According to r²SCAN+rVV10, HfI4 adsorbed on a full inhibitor layer of acetic acid (bound by AcOH → C2H3O2* + ½ H2; 7.6 per nm²), less one molecule per cell, on bare Ru(0001) slab (in-plane cell area 1.57 nm²) (remark: not checked against measurements) has an adsorption energy for molecular (undissociated) adsorption, negative if favourable of -0.46 eV. At the RPBE//r²SCAN+rVV10 level, bis(cyclopentadienyl)dihydridomolybdenum adsorbed on pristine (100) surface of TiN (in-plane cell area 1.16 nm²) (remark: not checked against measurements; crowded by its periodic images; the adsorbed molecule has a nearly broken bond) shows an adsorption energy for molecular (undissociated) adsorption, negative if favourable of 0.36 eV. According to HSE06-D3(BJ)//r²SCAN+rVV10, tricarbonyl(trimethylenemethane)ruthenium adsorbed on a full inhibitor layer of CF3COOH (bound by CF3COOH + OH* → C2O2F3* + H2O; 3.4 per nm²), less one molecule per cell, on OH-terminated amorphous SiO2 (4.1 OH nm⁻²) (in-plane cell area 1.45 nm²) (remark: not checked against measurements; one patch of a glass that a learned potential made; the slab has a lower form) has an adsorption energy for molecular (undissociated) adsorption, negative if favourable of -0.60 eV. At the optB88-vdW//r²SCAN+rVV10 level, tetrakis(dimethylamido)hafnium adsorbed on a full inhibitor layer of 1,3-dimethylimidazol-2-ylidene (bound by IMe + H* → C5H9N2*; 0.8 per nm²) on OH-terminated amorphous HfO2 (6.7 OH nm⁻²) (in-plane cell area 1.19 nm²) (remark: not checked against measurements; crowded by its periodic images; one patch of a glass that a learned potential made) shows an adsorption energy for molecular (undissociated) adsorption, negative if favourable of -2.13 eV. At the HSE06-D3(BJ)//r²SCAN+rVV10 level, ethanol adsorbed on β-Si3N4(0001) with 6.0 OH and 6.0 NH per nm² (1.50 nm² cell) (remark: not checked against measurements; the slab has a lower form) shows an adsorption energy for molecular (undissociated) adsorption, negative if favourable of -0.74 eV. According to optB88-vdW//r²SCAN+rVV10, (cyclopentadienyl)tris(dimethylamido)hafnium adsorbed on a full inhibitor layer of hexafluoroacetylacetone (enol) (bound by Hhfac → C5HO2F6* + ½ H2; 2.7 per nm²) on bare Cu(111) slab (in-plane cell area 1.48 nm²) (remark: not checked against measurements) has an adsorption energy for molecular (undissociated) adsorption, negative if favourable of -0.85 eV. At the optB88-vdW//r²SCAN+rVV10 level, Mo(CO)6 adsorbed on a full inhibitor layer of pyridine (bound by pyridine → C5H4N* + ½ H2; 4.7 per nm²), less one molecule per cell, on bare W(110) (1.48 nm² cell) (remark: not checked against measurements) shows an adsorption energy for molecular (undissociated) adsorption, negative if favourable of -0.81 eV. According to optB88-vdW//r²SCAN+rVV10, bis(2,4-dimethylpentadienyl)ruthenium adsorbed on OH-terminated amorphous Ta2O5 (4.7 OH nm⁻²) (in-plane cell area 1.27 nm²) (remark: not checked against measurements; one patch of a glass that a learned potential made; the slab has a lower form) has an adsorption energy for molecular (undissociated) adsorption, negative if favourable of -1.50 eV. According to rev-vdW-DF2//r²SCAN+rVV10, tetrakis(dimethylamido)hafnium adsorbed on a full inhibitor layer of bis(dimethylamino)dimethylsilane (bound by SiMe2(NMe2)2 + H* → SiC4H12N* + C2H7N; 1.8 per nm²) on OH-terminated amorphous Al2O3 (7.2 OH nm⁻²) (in-plane cell area 1.11 nm²) (remark: not checked against measurements; one patch of a glass that a learned potential made; the slab has a lower form) has an adsorption energy for molecular (undissociated) adsorption, negative if favourable of -0.55 eV. At the r²SCAN+rVV10 level, bis(tert-butylimido)bis(dimethylamido)molybdenum adsorbed on a full inhibitor layer of butylphosphonic acid (bound by BuPO3H2 → PC4H10O3* + ½ H2; 5.9 per nm²), less one molecule per cell, on bare Mo(110) (1.54 nm² cell) (remark: not checked against measurements; the reference layer relaxed to a lower form) shows an adsorption energy for molecular (undissociated) adsorption, negative if favourable of -0.68 eV. According to r²SCAN+rVV10, HfCl4 adsorbed on a full inhibitor layer of acetylacetone (enol) (bound by Hacac + OH* → C5H7O2* + H2O; 2.5 per nm²), less one molecule per cell, on disordered RuO2 layer on Ru(0001), with 3.8 OH per nm² (a model of ruthenium's native oxide) (1.57 nm² cell) (remark: not checked against measurements; one patch of a glass that a learned potential made) has an adsorption energy for molecular (undissociated) adsorption, negative if favourable of -2.19 eV. According to ωB97M-V//r²SCAN+rVV10, HfCl4 adsorbed on a full inhibitor layer of (dimethylamino)trimethylsilane (bound by SiMe3(NMe2) + H* → SiC3H9* + C2H7N; 3.4 per nm²), less one molecule per cell, on OH-terminated amorphous TiO2 (4.1 OH nm⁻²) (in-plane cell area 1.46 nm²) (remark: not checked against measurements; includes a rearrangement of the surface; one patch of a glass that a learned potential made) has an adsorption energy for molecular (undissociated) adsorption, negative if favourable of -1.97 eV.